At the DFT-r2SCAN level, ScCuSe2 (P3m1) shows a shear modulus (Hill average) of 32.10 GPa, a Young's modulus (Hill average) of 84.45 GPa, an elastic constant C11 of 129.7 GPa, an elastic constant C12 of 53.81 GPa, an elastic constant C13 of 48.58 GPa and an elastic constant C33 of 124.8 GPa.

According to MACE-MPA-0 (machine-learned potential), CoNi$_3$Cu$_4$ (R3m, rhombohedral) has a shear modulus (Hill average) of 71.69 GPa, a Young's modulus (Hill average) of 187.8 GPa, an elastic constant C11 of 296.9 GPa, an elastic constant C12 of 123.1 GPa, an elastic constant C13 of 85.50 GPa and an elastic constant C33 of 302.1 GPa.

According to PET-OMAD-S (machine-learned potential), HfZr$_2$ZnP (Cmc2$_1$, orthorhombic) has a shear modulus (Hill average) of 41.83 GPa, a Young's modulus (Hill average) of 111.5 GPa, a highest zone-centre vibration of the computed cell of 441.4 cm⁻¹, an energy of mixing from Zr3ZnP and Hf3ZnP in the Cmcm structure of -4.396 meV/atom, a Poisson's ratio (Hill average) of 0.332 and a longitudinal speed of sound in a polycrystal of 4.593 km/s.

According to DFT-PBEsol, CdPbS$_2$ (C2/m, monoclinic) has a shear modulus (Hill average) of 28.57 GPa, a Young's modulus (Hill average) of 75.07 GPa, a Poisson's ratio (Hill average) of 0.314, a longitudinal speed of sound in a polycrystal of 3.871 km/s, a transverse speed of sound in a polycrystal of 2.016 km/s and an elastic Debye temperature of 237.3 K.

According to DFT-PBEsol, RbLiBr$_2$ (Immm, orthorhombic) has a shear modulus (Hill average) of 5.51 GPa, a Young's modulus (Hill average) of 14.90 GPa, a Poisson's ratio (Hill average) of 0.352, a longitudinal speed of sound in a polycrystal of 2.652 km/s and a transverse speed of sound in a polycrystal of 1.268 km/s.

At the MACE-MPA-0 (machine-learned potential) level, NaBaNb$_2$O$_6$ (P4/mmm, tetragonal) shows a shear modulus (Hill average) of 84.22 GPa, a Young's modulus (Hill average) of 215.4 GPa, an elastic constant C11 of 272.3 GPa, an elastic constant C12 of 134.6 GPa, an elastic constant C13 of 81.61 GPa and an elastic constant C33 of 320.2 GPa.

At the rVV10 level, GeAsSe (C2/m) shows a shear modulus (Hill average) of 14.00 GPa, a Young's modulus (Hill average) of 35.68 GPa and a Poisson's ratio (Hill average) of 0.274.

At the PET-OMAD-S+D3(BJ) (machine-learned potential) level, SbTeSe (P$\bar{1}$, triclinic) (remark: doubtful) shows a shear modulus (Hill average) of 15.21 GPa, a Young's modulus (Hill average) of 41.02 GPa, a Poisson's ratio (Hill average) of 0.349, a longitudinal speed of sound in a polycrystal of 3.084 km/s, a transverse speed of sound in a polycrystal of 1.486 km/s and an elastic Debye temperature of 167.1 K.

At the PET-MAD-S 1.6 (machine-learned potential) level, Ti2Nb3MoSi2 (C2) shows a shear modulus (Hill average) of 76.76 GPa, a Young's modulus (Hill average) of 197.0 GPa, a highest zone-centre vibration of the computed cell of 302.9 cm⁻¹, an energy of mixing from Nb5MoSi2 and Ti5MoSi2 in the P-4m2 structure of -18.55 meV/atom, a Poisson's ratio (Hill average) of 0.283 and a longitudinal speed of sound in a polycrystal of 6.039 km/s.

At the PET-OMat-S (machine-learned potential) level, La$_3$Y$_3$PSb$_5$ (P1, triclinic) shows a shear modulus (Hill average) of 30.09 GPa, a Young's modulus (Hill average) of 76.66 GPa, a highest zone-centre vibration of the computed cell of 219.0 cm⁻¹, an energy of mixing from La6PSb5 and Y6PSb5 in the C2/m structure of 7.041 meV/atom, a Poisson's ratio (Hill average) of 0.274 and a longitudinal speed of sound in a polycrystal of 4.051 km/s.

At the SevenNet-l3i5 (machine-learned potential) level, Fe2PtAu (P4/mmm) shows a shear modulus (Hill average) of 71.41 GPa, a Young's modulus (Hill average) of 196.3 GPa, an elastic constant C11 of 384.4 GPa, an elastic constant C12 of 166.0 GPa, an elastic constant C13 of 221.4 GPa and an elastic constant C33 of 366.7 GPa.

At the MACE-MPA-0 (machine-learned potential) level, Mg3CdCu6Si2 (P3m1) shows a shear modulus (Hill average) of 50.15 GPa, a Young's modulus (Hill average) of 127.9 GPa, a highest zone-centre vibration of the computed cell of 352.3 cm⁻¹, an energy of mixing from Mg2Cu3Si and Cd2Cu3Si in the P63/mmc structure of -8.615 meV/atom, a Poisson's ratio (Hill average) of 0.276 and a longitudinal speed of sound in a polycrystal of 5.238 km/s.

According to Stillinger-Weber (force field), CdZn4SSe4 (I-4m2) has a shear modulus (Hill average) of 30.76 GPa, a Young's modulus (Hill average) of 80.06 GPa, an elastic constant C11 of 109.7 GPa, an elastic constant C12 of 40.28 GPa, an elastic constant C13 of 51.05 GPa and an elastic constant C33 of 100.7 GPa.

According to DFT-PBEsol, Cd$_4$SeS$_3$ (Amm2, orthorhombic) has a shear modulus (Hill average) of 16.89 GPa, a Young's modulus (Hill average) of 46.27 GPa, a Poisson's ratio (Hill average) of 0.369, a longitudinal speed of sound in a polycrystal of 4.016 km/s, a transverse speed of sound in a polycrystal of 1.827 km/s and an elastic Debye temperature of 208.0 K.

At the DFT-HSE06 level, Cs2MgBrCl3 (Immm) shows a shear modulus (Hill average) of 8.26 GPa, a Young's modulus (Hill average) of 21.40 GPa, an energy of mixing from Cs2MgCl4 and Cs2MgBr4 in the I4/mmm structure of 15.88 meV/atom, a Poisson's ratio (Hill average) of 0.295, a longitudinal speed of sound in a polycrystal of 2.914 km/s and a transverse speed of sound in a polycrystal of 1.570 km/s.

At the revPBE0 level, MgHgO$_2$ (R$\bar{3}$m, rhombohedral) shows a shear modulus (Hill average) of 30.41 GPa, a Young's modulus (Hill average) of 82.55 GPa, an elastic constant C11 of 139.0 GPa, an elastic constant C12 of 43.31 GPa, an elastic constant C13 of 46.80 GPa and an elastic constant C33 of 407.0 GPa.

At the vdW-DF2 level, Sr$_2$BaCa$_3$N$_2$Sb$_2$ (Fmmm, orthorhombic) shows a shear modulus (Hill average) of 36.62 GPa, a Young's modulus (Hill average) of 87.08 GPa, an energy of mixing from SrCa2NSb and SrBa2NSb in the P4/mmm structure of 26.38 meV/atom, a Poisson's ratio (Hill average) of 0.189, a longitudinal speed of sound in a polycrystal of 4.778 km/s and a transverse speed of sound in a polycrystal of 2.959 km/s.

According to MACE-MPA-0 (machine-learned potential), Nb$_2$VAu (P4/mmm, tetragonal) has a shear modulus (Hill average) of 36.91 GPa, a Young's modulus (Hill average) of 102.0 GPa, an elastic constant C11 of 189.9 GPa, an elastic constant C12 of 145.3 GPa, an elastic constant C13 of 116.6 GPa and an elastic constant C33 of 174.8 GPa.

According to PET-OMat-S (machine-learned potential), Y$_2$CoInGa (Cm, monoclinic) has a shear modulus (Hill average) of 21.69 GPa, a Young's modulus (Hill average) of 58.73 GPa, a highest zone-centre vibration of the computed cell of 207.6 cm⁻¹, a Poisson's ratio (Hill average) of 0.354, a longitudinal speed of sound in a polycrystal of 3.898 km/s and a transverse speed of sound in a polycrystal of 1.853 km/s.

In the lab, ZrO2 (P42/nmc) shows a Young's modulus of 210 GPa (tetragonal, ceramic, approximate value, Y2O3-stabilised). In the lab, ZrO2 (monoclinic, P21/c) shows a shear modulus of 96 GPa (polycrystal, 298 K). At the SevenNet-l3i5 (machine-learned potential) level, ZrO$_2$ (P4$_2$/nmc, tetragonal) shows a shear modulus (Hill average) of 42.99 GPa, a Young's modulus (Hill average) of 118.3 GPa, an elastic constant C11 of 329.4 GPa, an elastic constant C12 of 215.3 GPa, an elastic constant C13 of 48.88 GPa and an elastic constant C33 of 229.6 GPa.

According to PET-MAD-S 1.6 (machine-learned potential), Ba$_2$Pt$_3$Zn$_6$ (P$\bar{6}$2m, hexagonal) has a shear modulus (Hill average) of 21.91 GPa, a Young's modulus (Hill average) of 58.25 GPa, an elastic constant C11 of 103.0 GPa, an elastic constant C12 of 49.61 GPa, an elastic constant C13 of 34.81 GPa and an elastic constant C33 of 77.45 GPa.

According to PET-MAD-S 1.6 (machine-learned potential), Mg5Zn4 (I4/mmm) has a shear modulus (Hill average) of 16.94 GPa, a Young's modulus (Hill average) of 45.77 GPa, an elastic constant C11 of 86.71 GPa, an elastic constant C12 of 30.29 GPa, an elastic constant C13 of 37.52 GPa and an elastic constant C33 of 76.17 GPa.

According to EAM (force field), Co$_3$PdNi$_4$ (R3m, rhombohedral) has a shear modulus (Hill average) of 66.24 GPa, a Young's modulus (Hill average) of 176.3 GPa, an elastic constant C11 of 284.4 GPa, an elastic constant C12 of 128.4 GPa, an elastic constant C13 of 107.7 GPa and an elastic constant C33 of 306.6 GPa.

At the PET-OMat-S (machine-learned potential) level, Y$_3$MoO$_6$ (R$\bar{3}$, rhombohedral) shows a shear modulus (Hill average) of 58.82 GPa, a Young's modulus (Hill average) of 155.3 GPa, an elastic constant C11 of 235.8 GPa, an elastic constant C12 of 95.20 GPa, an elastic constant C13 of 113.3 GPa and an elastic constant C33 of 185.8 GPa.

According to AM05, MgCu$_2$TiS$_4$ (I$\bar{4}$, tetragonal) has a shear modulus (Hill average) of 17.00 GPa, a Young's modulus (Hill average) of 47.53 GPa, an elastic constant C11 of 94.89 GPa, an elastic constant C12 of 66.36 GPa, an elastic constant C13 of 70.60 GPa and an elastic constant C33 of 96.81 GPa.

At the PET-OMat-S (machine-learned potential) level, Mo$_4$Cr (I4/m, tetragonal) shows a shear modulus (Hill average) of 103.6 GPa, a Young's modulus (Hill average) of 271.7 GPa, an elastic constant C11 of 389.4 GPa, an elastic constant C12 of 183.3 GPa, an elastic constant C13 of 147.9 GPa and an elastic constant C33 of 421.0 GPa.

At the SevenNet-0 (machine-learned potential) level, WTi$_3$Mo$_2$C$_6$ (C2/m, monoclinic) shows a shear modulus (Hill average) of 83.81 GPa, a Young's modulus (Hill average) of 229.0 GPa, a Poisson's ratio (Hill average) of 0.366, a longitudinal speed of sound in a polycrystal of 7.080 km/s, a transverse speed of sound in a polycrystal of 3.251 km/s and an elastic Debye temperature of 500.9 K.

According to DFT-PBEsol, BaPdO$_3$ (P6$_3$mc, hexagonal) has a shear modulus (Hill average) of 28.14 GPa, a Young's modulus (Hill average) of 74.51 GPa, an elastic constant C11 of 120.6 GPa, an elastic constant C12 of 43.59 GPa, an elastic constant C13 of 28.88 GPa and an elastic constant C33 of 198.8 GPa.

At the PET-OMat-S (machine-learned potential) level, In$_2$Ga$_3$P$_4$As (Cm, monoclinic) shows a shear modulus (Hill average) of 38.00 GPa, a Young's modulus (Hill average) of 95.27 GPa, a Poisson's ratio (Hill average) of 0.254, a Vickers hardness (empirical estimate) of 5.738 GPa, a longitudinal speed of sound in a polycrystal of 5.057 km/s and a transverse speed of sound in a polycrystal of 2.906 km/s.

At the rev-vdW-DF2 level, AlSeCl (P3m1, trigonal) shows a shear modulus (Hill average) of 13.34 GPa, a Young's modulus (Hill average) of 33.79 GPa, an elastic constant C11 of 72.62 GPa, an elastic constant C12 of 21.46 GPa, an elastic constant C13 of 6.04 GPa and an elastic constant C33 of 30.09 GPa.

According to EAM (force field), L12 PtAu3 (Pm-3m) has a shear modulus (Hill average) of 10.11 GPa, a Young's modulus (Hill average) of 29.64 GPa, an energy of mixing from Pt and Au in the Fm-3m structure of 24.44 meV/atom, a Poisson's ratio (Hill average) of 0.465, a longitudinal speed of sound in a polycrystal of 2.866 km/s and a transverse speed of sound in a polycrystal of 0.731 km/s.

At the PET-OMat-S (machine-learned potential) level, BaSr$_3$Sb$_4$H$_4$ (P1, triclinic) shows a shear modulus (Hill average) of 14.37 GPa, a Young's modulus (Hill average) of 37.12 GPa, a highest zone-centre vibration of the computed cell of 3739 cm⁻¹, a Poisson's ratio (Hill average) of 0.292, a longitudinal speed of sound in a polycrystal of 3.260 km/s and a transverse speed of sound in a polycrystal of 1.768 km/s.